Compound, Space group, Functional, Result
BaAlF5, P212121, r2SCAN, average self-force constant of Ba 102 N/m; average self-force constant of Al 397 N/m; average self-force constant of F 136 N/m
Cr₃KS₅, C2/m, r2SCAN, average self-force constant of K 29 N/m; average self-force constant of Cr 185 N/m; average self-force constant of S 142 N/m
skutterudite Pt₄BaGe₁₂, -, r2SCAN, average self-force constant of Ba 84 N/m; average self-force constant of Pt 176 N/m; average self-force constant of Ge 108 N/m
Ca₂SrSbN, P4/mmm, r2SCAN, average self-force constant of Sr 97 N/m; average self-force constant of Ca 77 N/m; average self-force constant of Sb 64 N/m; average self-force constant of N 109 N/m
LaBS3, Pna21, r2SCAN, average self-force constant of La 106 N/m; average self-force constant of B 293 N/m; average self-force constant of S 160 N/m
Ta₄FeNiO₁₂, Cmmm, r2SCAN+U, average self-force constant of Ni 159 N/m; average self-force constant of Fe 146 N/m; average self-force constant of Ta 448 N/m; average self-force constant of O 229 N/m
Sr2Sn3O8, C2/m, r2SCAN, average self-force constant of Sr 129 N/m; average self-force constant of Sn 419 N/m; average self-force constant of O 195 N/m
Nb₃Sb₂Te₅, I4̄3m, r2SCAN, average self-force constant of Nb 235 N/m; average self-force constant of Sb 143 N/m; average self-force constant of Te 138 N/m